[HSE06 ΔSCF on r²SCAN+rVV10 geometries] clean Si(111)-(2×2) adatom–rest-atom surface, O atom (in C2H4O2; bonded to C, and to Si of the surface) of reacted acetic acid (inserted into a surface Si-Si bond), coverage 0.65 per nm² (remark: the real surface's full reconstruction is left out; other products may be lower): core-level O 1s binding energy (from the vacuum level of the adsorbate-free surface, calibrated to one measured line) = 536.10 eV
[PBEsol on r²SCAN geometries] Ge(100)-(2×1), with one Cl on each dimer atom, one impact of a neutral 25 eV Ar atom, incident along the normal, on a line that passes 0.90 Å from Cl 2.0 Å above the top and 0.65 Å from Ge at the top, slab at 0 K, at the moment of the greatest force on the projectile (remark: not checked against measurements; one trajectory, not a mean): potential energy (relative to the slab at rest and the projectile far away) = 9.50 eV
[HSE06 ΔSCF on r²SCAN+rVV10 geometries] bare, unpassivated (001) surface of the monoclinic polymorph of HfO2, C atom (bonded to 3 H and C; 2.1 Å above the adsorbate-free surface's top heavy atom; one of 2 alike) of intact adsorbed AlEt3, coverage 0.95 per nm² (remark: not checked against measurements; the surface is metastable, as it has a lower form; at best metastable, as a reacted form is lower): core-level C 1s binding-energy shift (relative to C bonded to 3 H and C in gaseous AlEt3) = -0.58 eV
[LAK on r²SCAN geometries] silicon-doped GaAlAs2 (P-4m2) containing 6.8×10²⁰ cm⁻³ of substitutional Si_As (3.12% of that sublattice), ordered alloy, periodic array of neutral dopants, at the undoped r2SCAN lattice, no spin-orbit coupling (remark: the same calculation in HSE06 missed its lab check): theoretical change in the band gap (undoped host with as many holes in jellium) = 0.009 eV, rise of the absorption edge (undoped host with as many holes in jellium) = 0.226 eV, optical effective mass (undoped host with as many holes in jellium) = 0.500 m_e, unscreened plasma energy (undoped host with as many holes in jellium) = 1.37 eV
[B2GP-PLYP-D3(BJ)//ωB97X-D3(BJ)] gas-phase dissociative ionization e⁻ + Ti(OMe)4(NHMe2) → Ti(OMe)4 + HNMe2⁺ + 2 e⁻ (remark: not checked against measurements): thermochemical threshold energy at 0 K = 8.81 eV
[RPBE//rev-vdW-DF2] atomic Cl adsorbed on Ni/Si-terminated NiSi(111) precovered with 1.9 (EtCp) per nm², 1.54 nm² cell (remark: the same calculation in rev-vdW-DF2 missed its lab check on clean surfaces; the clean surface's cell may differ in width): change in adsorption energy from the clean surface (positive if weaker) = -0.10 eV
[PBEsol on r²SCAN geometries] WC (P-6m2), Os diffusion via vacancies, on C's site, paired with a vacancy of C (remark: not checked against measurements; an upper bound; activation energies built on it missed their lab check): migration barrier (within the (001) plane) = 3.78 eV, upper bound on the migration barrier (in all three dimensions) = 5.11 eV, top of the highest hop in which the guest moves (above the lowest guest-vacancy pair) = 3.44 eV
[r²SCAN-D4//ωB97X-D3(BJ)] TaF5 + Ga(CH3)3 → Ta(CH3)F4 + Ga(CH3)2F (gas-phase ligand exchange) (remark: not checked against measurements): reaction enthalpy at 298 K = 36.4 kJ/mol
[HSE06] α-Al2O3 (R-3c), Hf_{Al}–Va_{O} pair, in its lowest form at each charge (remark: the supercell may bias an open shell's anisotropy; not checked against measurements): change in formation energy at a hydrostatic volume change of -1.5% (charge 0) = 184 meV, change in formation energy at a hydrostatic volume change of +1.5% (charge 0) = -185 meV, change in formation energy at -2% biaxial strain in the (001) plane (charge 0) = 378 meV, change in formation energy at +2% biaxial strain in the (001) plane (charge 0) = -425 meV, change in formation energy at -1% strain under uniaxial stress along [100] in the most favourable orientation (charge 0) = 33 meV, change in formation energy at +1% strain under uniaxial stress along [100] in the most favourable orientation (charge 0) = -95 meV
[r²SCAN+rVV10//rev-vdW-DF2] splitting of surface-bound SiH2I2 into surface-bound SiHI2 and H on the Co/Si-terminated (100) face of CoSi already carrying 13.7 adsorbed silicon atoms per square nanometer, 1.17 nm² cell (remark: the same calculation in rev-vdW-DF2 missed its lab check on clean surfaces' barriers; the slab's lower magnetic state isn't used): activation barrier from the adsorbed reactant = 0.39 eV, reverse activation barrier from the separately adsorbed products = 1.47 eV, energy of the transition state relative to the gas-phase reactant = -0.22 eV
[ωB97M-V/SMD//B3LYP-D4] TS1 for In–N cleavage by HCl in the InN cluster model InCl2(H2O)-NHIn(OH)2(H2O) in aqueous solution, 3 further explicit waters, etchant at 1 mol/L, its parts already together, a path on which the metal first binds the new group; at this point: In-Cl forms: In-N Wiberg bond order (bond to the leaving group) = 0.45, intrinsic atomic orbital charge on the central In = 1.24 e, intrinsic atomic orbital charge on the leaving N = -0.99 e, In-Cl Wiberg bond order (forming bond) = 0.19
[LAK on r²SCAN geometries] amorphous In-Ga oxide (In:Ga = 2:1), H atom (neighbours Ga at 1.72 Å (which has 4 O), In at 1.90 Å (4 O); nearest O at 2.52 and 2.53 Å) at interstitial H (charge -1; as H on metal; nearest metals Ga at 1.7 Å, In at 1.9 Å, In at 2.9 Å, In at 3.2 Å and Ga at 3.6 Å) (remark: such values missed their lab check, which had only other elements; a learned potential made the glass; usually not the lowest form at this charge): quadrupole coupling C_Q of ²H = 0.066 MHz, field-gradient asymmetry η = 0.28
[ωB97M-V//ωB97X-D3(BJ)] the gas-phase dissociative electron attachment e⁻ + TeH(NiPr2) → TeH + NiPr2⁻ (remark: not checked against measurements): thermochemical threshold energy at 0 K = 0.84 eV
[HISS] a regular O atom (as a self-trapping site) near the interface of amorphous HfO2 on amorphous In3GaZn2O8, 4.3 Å into the amorphous In3GaZn2O8 from interface 2, at a site bonded to 3 In, Fermi level at the VBM of amorphous In3GaZn2O8 (remark: one site in one model; not checked against measurements): formation energy from the neutral site as built (charge 0) = 0.00 eV
[DD-RSH-CAM] ZrSiO4 (I41/amd), W_{i}: distance from the W atom to its nearest neighbour, O (charge +4) = 1.76 Å
[scalar-relativistic r²SCAN] Lu + Ta system (two neutral atoms in free space), lowest electronic state found, the interaction energy over the bare nuclei's repulsion (remark: not checked against measurements; lacks spin-orbit coupling, which matters here): screening function (1.8 Å apart) = 8.59e-05, screening function (2 Å apart) = -1.39e-06, screening function (2.2 Å apart) = -3.91e-05
[RPBE//r²SCAN+rVV10] BaF2(111), reaction Ba* + F* + HCOOH(g) → Ba(HCOO)* + HF(g) at a top Ba atom (originally bonded to 7 F), 1.48 nm² cell (remark: not checked against measurements): reaction energy of the ligand's uptake = 0.51 eV
[optB86b-vdW on r²SCAN geometries] Ti2CN (I41/amd), Ge_{Ti}, an ordered alloy (remark: not checked against measurements): solution energy (against bulk Ge and bulk Ti) = 5.66 eV
[rev-vdW-DF2//r²SCAN+rVV10] (0001)-oriented β-Si3N4 covered by NH2 and NH species at respective areal densities of 6.0 and 6.0 per nm², etch step (*N)TiF3 + HCl(g) → *NH + TiClF3(g) (HCl breaking the last Ti-N back bond; once the site has reacted with 2 HF; Ti in place of the reacting Si atom; the site also has a dative bond to *NH; the site also has a dative bond to *NH2), 1.50 nm² cell (remark: not checked against measurements; the reference surface relaxed to a lower form): reaction energy (from the separated reactants to the separated products) = -0.45 eV, reaction energy (from the separated reactants to the adsorbed products, before desorption) = -0.17 eV, desorption energy of the gaseous product = -0.27 eV
[LAK on r²SCAN geometries] a-InGaZnO (In:Ga:Zn = 3:1:2), In atom (neighbours O at 2.08, 2.08, 2.09, 2.21 and 2.25 Å; nearest metal In at 3.18 Å; 4.88 Å from the defect) at an O vacancy with one H 2.2 Å away (charge 0; as H on metal; the missing O was bonded to 2 In and 1 Ga; the metals nearest to the vacant site are Ga at 1.7 Å, In at 2.0 Å, In at 2.4 Å, Ga at 3.4 Å and Zn at 3.5 Å) (remark: not checked against measurements; a learned potential made the glass; the isotropic part lacks core polarization; this form is never the stable one in HSE06): isotropic ¹¹⁵In hyperfine coupling = 120 MHz, principal ¹¹⁵In hyperfine value (smallest in size) = 115 MHz, principal ¹¹⁵In hyperfine value (middle in size) = 116 MHz, principal ¹¹⁵In hyperfine value (largest in size) = 130 MHz
[optB88-vdW//rev-vdW-DF2] CoCl2(ad) → CoCl(ad) + Cl(ad) on Al/Co-terminated CoAl(110) precovered with CH3 at 6.6 × 10¹⁴ cm⁻², 0.91 nm² cell (remark: the same calculation in rev-vdW-DF2 missed its lab check on clean surfaces' barriers): reverse activation barrier from the separately adsorbed products = 0.77 eV, energy of the transition state relative to the gas-phase reactant = -1.53 eV
[r²SCAN with HSE06 band edges] YAG (Al5Y3O12), Er_{Al}, on the 16a site with 6 O neighbours at a mean 1.92 Å, with the pure elements as reservoirs (remark: not converged with the cell's size; the guest's 4f shell is frozen; not checked against measurements): formation energy with Fermi level in mid gap = -0.11 eV, most stable charge with Fermi level in mid gap = 0.00 e
[PW6B95-D3(BJ)//ωB97X-D3(BJ)] gaseous Ru((CH3)3CNH)F4: energy of the quartet relative to the doublet = 31.3 kJ/mol
[HSE06] sinoite (Si2N2O), P_{Si}–P_{Si} pair, charge -1, spin 1/2, about C1 symmetry, nucleus: Si with 1 O at 1.63 Å and 3 N at 1.70 to 1.74 Å, 3.8 Å from the atom with the most spin (remark: this charge is never the stable one; the isotropic part lacks core polarization): principal ²⁹Si hyperfine value (smallest in size) = -3.35 MHz, principal ²⁹Si hyperfine value (middle in size) = -3.44 MHz, principal ²⁹Si hyperfine value (largest in size) = -4.97 MHz
[r2SCAN] a-InGaZnO (In:Ga:Zn = 2:3:1), O atom (bonded to 2 In and 1 Ga; 3.74 Å from the defect) at an O vacancy (charge 0; the missing O was bonded to 1 In and 2 Ga; nearest metals Ga at 1.6 Å, In at 1.7 Å, Ga at 2.8 Å, Ga at 3.2 Å and Ga at 3.6 Å) (remark: not checked against measurements; a learned potential made the glass; includes a lasting rearrangement of the glass; with the core hole its sign may differ): initial-state O 1s binding-energy shift (relative to its element's mean in the defect-free film) = -0.21 eV, initial-state O 1s binding-energy shift (relative to the same atom without the defect) = -0.18 eV
[B3LYP-D4/C-PCM] third transition state in the aqueous oxidation of the Si-Ge bond of SiH2(OH)-GeH3 (a cluster model of SiGe) by H2O2 with F⁻, 3 further explicit waters, etchant at 1 mol/L, its parts already together, multistep oxidation; at this point: Ge-O forms, Si-Ge breaks, O-O breaks and H transfer: Si-Ge distance (bond to the leaving group) = 2.567 Å, magnitude of the imaginary frequency = 463 cm-1
[dielectric-dependent range-separated hybrid r²SCAN] Al adatom (on Se face) on free-standing Janus 2H-WSSe monolayer (remark: a charge is only barely stable): most stable charge with Fermi level in mid gap = 1 e, highest stable charge = 1 e, lowest stable charge = -1 e
[r²SCAN ΔSCF on HSE06 geometries] coherent Si0.5Ge0.5/Si(001) heterostructure with Si0.5Ge0.5 strained to the substrate, Ge atom (bonded to 3 Si at 2.41 to 2.43 Å; 2.1 Å from the defect's centre; 1.9 Å into the Si0.5Ge0.5 from the interface) at a Si vacancy (charge -2; 0.7 Å into the Si0.5Ge0.5 from the interface) in a stack (remark: atoms' shifts narrowly missed their lab check; one small model of the interface): core-level Ge 2p binding-energy shift (relative to the mean line inside the Si0.5Ge0.5 without the defect) = -1.27 eV
[RPBE] Sn_6/(2×1)-O/Mo(110) (θ_O = 0.5 ML, O at 3-fold hollow sites), lowest form found, unreacted with the surface (remark: the same calculation in r2SCAN+rVV10 missed its lab check; a larger cell may hold a lower, longer shape; rests on an intact structure that is metastable against reacting with the surface): binding energy per atom against isolated adatoms (positive if bound) = -0.09 eV, energy to detach one atom as an isolated adatom = -0.10 eV, binding energy per atom against free atoms (positive if bound) = 2.72 eV, energy to split into adsorbed clusters of 4 and 2 atoms = 0.06 eV, energy to split into adsorbed clusters of 3 and 3 atoms = -0.22 eV
[PBEsol on HSE06 geometries] monoclinic ZrO2, Cl_{O}–Ta_{Zr} pair, charge -1, spin 1/2, on the O site with 3 Zr at a mean 2.09 Å, about C1 symmetry, nucleus: Zr with 6 O at 2.03 to 2.26 Å and 1 Cl at 2.60 Å, 3.64 Å from the atom with the most spin (remark: hardly checked against measurements for such a metal; this charge is never the stable one; the isotropic part is numerically unsure by about 3 MHz; the isotropic part lacks core polarization): isotropic ⁹¹Zr hyperfine coupling a = -17.0 MHz
[one-shot HSE06 on r²SCAN+rVV10 orbitals and geometries] free-standing wurtzite (P6_3mc) ZnO(10-10) slab with 6 cation layers, 2×1 cell, bare, doped with 1 Ga for Zn and 1 N for O per 34 Å² cell, dopants in the outermost cation layer (remark: not checked against measurements; the k-mesh can miss a band edge): ionisation energy (face near the dopants) = 6.62 eV, ionisation energy (far face) = 6.96 eV, electron affinity (face near the dopants) = 4.17 eV, electron affinity (far face) = 4.51 eV, theoretical band gap (counting any surface states) = 2.4 eV
[r²SCAN+rVV10] α-cristobalite SiO2(101) with 4.9 single silanols per nm², reaction O-Ru(C5H5)(CO)2* + H2O → O-Ru(OH)(CO)2* + CpH (co-reactant's ligand exchange; following O-H* + RuCpEt(CO)2 → O-Ru(C5H5)(CO)2* + C2H6; the grafted Ru is bonded to one O of the surface), 1.63 nm² cell (remark: this method missed its lab check on barriers; the path ends above the lowest product, and the step's own rise may be far lower): overall barrier (largest rise from any state to a later one, desorption included) = 3.13 eV